r2SCAN+rVV10 run on clean Ru(0001), reaction HfCp(NMe2)3 → C11H22HfN3* + H* (by C-H scission; HfCp(NMe2)3 = (cyclopentadienyl)tris(dimethylamido)hafnium) at a full inhibitor layer of trichloro(propyl)silane (bound by Si(nPr)Cl3 → SiC3H7Cl* + 2 Cl*; 1.3 per nm²), less one molecule per cell,, 1.57 nm² cell (remark: not checked against measurements; the inhibitors move aside, over an unknown barrier) finished: transition-state energy relative to the separated reactants = -3.34 eV, activation barrier from the adsorbed state = 0.40 eV, shift of the transition-state energy by the inhibitor, inhibited less uninhibited surface, each at its best site = -0.28 eV, reaction energy with the products still adsorbed, referenced to the separated reactants = -4.29 eV
r2SCAN+rVV10 run on OH-terminated amorphous SiO2 (4.1 OH nm⁻²), reaction O-H* + WF6 → O-WF5* + HF at a full inhibitor layer of bis(dimethylamino)dimethylsilane (bound by SiMe2(NMe2)2 + H* → SiC4H12N* + C2H7N; 2.1 per nm²), less one molecule per cell,, 1.45 nm² cell (remark: not checked against measurements; one patch of a glass that a learned potential made; the reference layer relaxed to a lower form; the slab has a lower form) finished: transition-state energy relative to the separated reactants = 0.41 eV, activation barrier from the adsorbed state = 0.86 eV, shift of the transition-state energy by the inhibitor, inhibited less uninhibited surface, each at its best site = 0.45 eV, reaction energy with the products still adsorbed, referenced to the separated reactants = 0.15 eV, reaction energy from the separated reactants to the separated products = 0.41 eV
r2SCAN+rVV10 run on clean W(110), reaction [C11H19O2]* + Hf(NMe2)4 → NMe2* + [C11H19O2]Hf(NMe2)3* (Hf(NMe2)4 = tetrakis(dimethylamido)hafnium) at a full inhibitor layer of 2,2,6,6-tetramethyl-3,5-heptanedione (enol) (bound by Hthd → C11H19O2* + ½ H2; 1.3 per nm²), 1.48 nm² cell (remark: not checked against measurements; from a constrained structure, not a true saddle) finished: transition-state energy relative to the separated reactants = 4.14 eV, activation barrier from the adsorbed state = 5.07 eV
r2SCAN+rVV10 run on amorphous Si3N4 surface with 4.3 NH2 nm⁻² and 4.3 NH nm⁻², reaction N-H* + Ru(PhEt)(Et-chd) → N-Ru(Et-chd)(PhEt·H)* (Ru(PhEt)(Et-chd) = (1-ethyl-1,4-cyclohexadiene)(ethylbenzene)ruthenium) at a full inhibitor layer of acetic acid (bound by AcOH + NH2* → C2H3O2* + NH3; 4.3 per nm²), 1.16 nm² cell (remark: not checked against measurements; its edge-sharing tetrahedra may be unusually reactive; one patch of a glass that a learned potential made; the slab has a lower form) finished: transition-state energy relative to the separated reactants = 2.31 eV, shift of the transition-state energy by the inhibitor, inhibited less uninhibited surface, each at its best site = 1.34 eV, reaction energy with the products still adsorbed, referenced to the separated reactants = 1.90 eV
optB88-vdW//r2SCAN+rVV10 run on OH-terminated amorphous Al2O3 (7.2 OH nm⁻²), reaction O-H* + Mo(MeCp)(CO)2(NO) → O-Mo(CO)2(NO)* + MeCpH (Mo(MeCp)(CO)2(NO) = dicarbonyl(methylcyclopentadienyl)(nitrosyl)molybdenum) at a full inhibitor layer of acetic acid (bound by AcOH + OH* → C2H3O2* + H2O; 5.4 per nm²), 1.11 nm² cell (remark: not checked against measurements; one patch of a glass that a learned potential made; the reference layer relaxed to a lower form; the slab has a lower form) finished: transition-state energy relative to the separated reactants = 2.17 eV, activation barrier from the adsorbed state = 3.00 eV, shift of the transition-state energy by the inhibitor, inhibited less uninhibited surface, each at its best site = 2.17 eV, reaction energy with the products still adsorbed, referenced to the separated reactants = 1.54 eV, reaction energy from the separated reactants to the separated products = 1.97 eV
r2SCAN+rVV10 run on clean Cu(111), reaction Hf(NMe2)4 → Hf(NMe2)3* + NMe2* (Hf(NMe2)4 = tetrakis(dimethylamido)hafnium) at a full inhibitor layer of 1-octanethiol (bound by OctSH → C8H17S* + ½ H2; 6.1 per nm²), 1.48 nm² cell (remark: not checked against measurements; a structure isn't fully relaxed; a surface atom is drawn up, over an unknown barrier; from a constrained structure, not a true saddle; its electronic state is in doubt) finished: transition-state energy relative to the separated reactants = 3.67 eV, activation barrier from the adsorbed state = 4.16 eV
r2SCAN+rVV10 run on OH-terminated amorphous HfO2 (6.7 OH nm⁻²), reaction HfCl4 → HfCl3* + Cl* at a full inhibitor layer of bis(dimethylamino)dimethylsilane (bound by SiMe2(NMe2)2 + H* → SiC4H12N* + C2H7N; 1.7 per nm²), 1.19 nm² cell (remark: not checked against measurements; includes a rearrangement of the surface; one patch of a glass that a learned potential made) finished: transition-state energy relative to the separated reactants = -1.24 eV, activation barrier from the adsorbed state = 0.96 eV, shift of the transition-state energy by the inhibitor, inhibited less uninhibited surface, each at its best site = 1.03 eV, reaction energy with the products still adsorbed, referenced to the separated reactants = -1.35 eV
rev-vdW-DF2//r2SCAN+rVV10 run on bare Mo(110), reaction [C4H9S]* + MoCl5 → Cl* + [C4H9S]MoCl4* at a full inhibitor layer of butanethiol (bound by BuSH → C4H9S* + ½ H2; 5.9 per nm²), less one molecule per cell,, 1.54 nm² cell (remark: not checked against measurements; the top may be a constrained point on the way into the layer) finished: transition-state energy relative to the separated reactants = -1.15 eV